Simulation summary

According to r2SCAN, CuMnBaAs2 (I-4m2, No. 119) has a density of 6.09 g/cm³, an energy above competing phases of 4 meV/atom, a cohesive energy of 3.78 eV/atom and a states at Fermi level of 0.25 per eV per atom.
At the r2SCAN level, V5Au (Cmmm) shows a density of 8.89 g/cm³, a cohesive energy of 4.52 eV/atom and a states at Fermi level of 0.78 per eV per atom.
At the r2SCAN level, Cu2PtSc3 (P-3m1, No. 164) shows a density of 7.36 g/cm³, an energy above competing phases of -8 meV/atom, a cohesive energy of 4.92 eV/atom and a states at Fermi level of 0.54 per eV per atom.
At the r2SCAN+rVV10 level, ZnKAs (P6_3/mmc, No. 194) shows a density of 3.86 g/cm³, an energy above competing phases of -100 meV/atom and a cohesive energy of 2.48 eV/atom.
At the r2SCAN level, Ru2WLi (Fm-3m, No. 225) shows a density of 12.07 g/cm³, an energy above competing phases of -22 meV/atom, a cohesive energy of 5.59 eV/atom and a states at Fermi level of 0.67 per eV per atom.
At the r2SCAN level, Ba7Sr8MgO32 (P1, No. 1) shows a density of 4.90 g/cm³, an energy above competing phases of 57 meV/atom and a cohesive energy of 4.56 eV/atom.
According to r2SCAN, NaLi7Mg48Sc8O64 (I4/mmm) has a density of 3.62 g/cm³, an energy above competing phases of 29 meV/atom and a cohesive energy of 5.42 eV/atom.
According to r2SCAN+rVV10, In4HgTe3 (P2/c, No. 13) has a density of 7.40 g/cm³, an energy above competing phases of 42 meV/atom, a cohesive energy of 2.65 eV/atom and a states at Fermi level of 0.31 per eV per atom.
According to r2SCAN+U+rVV10, K2MnCl2F4 (I4/mmm) has a density of 2.52 g/cm³ and an energy above competing phases of 26 meV/atom.
According to r2SCAN+rVV10, CdBiO2Cl (P2_1/m, No. 11) has a density of 6.97 g/cm³, an energy above competing phases of -7 meV/atom and a cohesive energy of 3.61 eV/atom.
According to r2SCAN, InHoO3 (P6_3cm, No. 185) has a density of 7.88 g/cm³ and an energy above competing phases of 8 meV/atom.
According to r2SCAN+rVV10, 2H-molybdenum(IV) sulfide (P6_3/mmc, No. 194) has a density of 4.90 g/cm³, an energy above competing phases of -258 meV/atom and a cohesive energy of 5.04 eV/atom. Measurements on it find a density of 5060 kg/m³ (hexagonal, 298 K) and a cohesive energy of 5.18 eV per atom.
According to r2SCAN+D4, HfSeS (P3m1) has a density of 6.61 g/cm³ and an energy above competing phases of 2 meV/atom.
According to r2SCAN+rVV10, AgMn15Sr8Sb16 (Cm, No. 8) has a density of 5.36 g/cm³, an energy above competing phases of 9 meV/atom, a cohesive energy of 3.53 eV/atom and a states at Fermi level of 0.14 per eV per atom.
According to r2SCAN, Ni32B (P-43m, No. 215) (nonmagnetic calculation) has a density of 9.14 g/cm³, a cohesive energy of 4.53 eV/atom and a states at Fermi level of 2.893 per eV per atom.
According to r2SCAN, Nb2Mo (I4/mmm) has a density of 9.11 g/cm³, an energy above competing phases of -2 meV/atom, a cohesive energy of 6.26 eV/atom and a states at Fermi level of 0.85 per eV per atom.
At the r2SCAN level, Pb5Zr2Ti3O15 (PZT 40/60) (Pmm2, No. 25) shows a density of 7.76 g/cm³ and a cohesive energy of 5.88 eV/atom.
According to r2SCAN, Hf6BeN4 (Cmcm, No. 63) has a density of 12.98 g/cm³, an energy above competing phases of 18 meV/atom, a cohesive energy of 7.02 eV/atom and a states at Fermi level of 0.39 per eV per atom.
According to r2SCAN, Ni3Sn-type LaAl3 (P63/mmc) has a density of 4.07 g/cm³, an energy above competing phases of -29 meV/atom, a cohesive energy of 4.16 eV/atom and a states at Fermi level of 0.34 per eV per atom. As measured, it has a density of 4.12 g/cm³ (X-ray density).
According to r2SCAN+rVV10, Ba2Ag5Sn3 (Ibam) has a density of 7.53 g/cm³, an energy above competing phases of 51 meV/atom, a cohesive energy of 3.43 eV/atom and a states at Fermi level of 0.42 per eV per atom.
According to r2SCAN, KV3O8 (P21/m) has a density of 3.32 g/cm³, an energy above competing phases of -7 meV/atom and a cohesive energy of 5.66 eV/atom.
According to r2SCAN, Ni5Mn2Si (Pbam, No. 55) has a density of 7.93 g/cm³, an energy above competing phases of 24 meV/atom, a cohesive energy of 4.65 eV/atom and a states at Fermi level of 0.33 per eV per atom.
At the HSE06 level, Zr8AlGe7O32 (I-4, No. 82) shows a density of 5.92 g/cm³ and an energy above competing phases of 48 meV/atom.
According to r2SCAN+rVV10, NbCoSn (F-43m) has a density of 8.69 g/cm³, an energy above competing phases of -143 meV/atom and a cohesive energy of 5.35 eV/atom. In experiments on NbCoSn (F-43m), the density is 8.54 g/cm³ (MgAgAs type, X-ray density).
At the r2SCAN+rVV10 level, Bi2Mg2Yb (P-3m1, No. 164) shows a density of 7.27 g/cm³, an energy above competing phases of -82 meV/atom and a cohesive energy of 2.84 eV/atom.
At the r2SCAN+rVV10 level, CdMg3Se4 (Pmn2_1, No. 31) shows a density of 3.91 g/cm³, an energy above competing phases of 15 meV/atom and a cohesive energy of 3.47 eV/atom.
At the r2SCAN level, tetragonal indium(II) telluride (I4/mcm, No. 140) shows a density of 6.04 g/cm³, an energy above competing phases of 93 meV/atom and a cohesive energy of 2.72 eV/atom. Measurements on it find a density of 6.29 g/cm³ (tetragonal).
At the r2SCAN level, Ca16Al24Cr3TaO64 (I-4) shows a density of 2.74 g/cm³, an energy above competing phases of 49 meV/atom, a cohesive energy of 6.09 eV/atom and a states at Fermi level of 0.19 per eV per atom.
According to r2SCAN, Ba2O (P4/nmm, No. 129) has a density of 3.86 g/cm³, an energy above competing phases of 51 meV/atom, a cohesive energy of 4.11 eV/atom and a states at Fermi level of 0.35 per eV per atom.
At the r2SCAN+rVV10 level, AlSb2Se2Cl4 (P-1, No. 2) shows a density of 3.71 g/cm³, an energy above competing phases of -2 meV/atom and a cohesive energy of 3.32 eV/atom.
At the optB86b-vdW level, CrSe2 (chromium diselenide) (P-3m1, No. 164) shows a density of 5.85 g/cm³, an energy above competing phases of 26 meV/atom and a states at Fermi level of 0.57 per eV per atom.
At the r2SCAN+U level, RuTi8Ga7F48 (P-1, No. 2) shows a density of 3.88 g/cm³ and an energy above competing phases of 33 meV/atom.